First-principles data

Formula & Space group & Method & Result \\
\hline
KSr2YBr8 & P2/m & r2SCAN + spin-orbit coupling & valence spin splitting 0.00 meV; valence spin splitting coefficient α 0.00 eV Å; conduction spin splitting 0.00 meV; conduction spin splitting coefficient α 0.00 eV Å \\
ZrVFe & Imma & r²SCAN & elastic constant (C44) 64.6 GPa; elastic constant (C55) 71.4 GPa; elastic constant (C66) 59.8 GPa \\